[DFT-r2SCAN] YScIn2N4 (space group I-4m2), on the lattice of YScGa2N4: hole effective mass (harmonic mean over directions) = 0.787 mₑ, median ħω of optical transitions = 6.358 eV
[BEEF-vdW] Ca3AsBrCl2 (space group P4/mmm): hole effective mass (harmonic mean over directions) = 0.442 mₑ, VRH shear modulus G = 24.23 GPa, Young's modulus (Voigt–Reuss–Hill average) = 59.10 GPa, elastic stiffness coefficient c11 = 78.36 GPa, elastic stiffness coefficient c12 = 11.51 GPa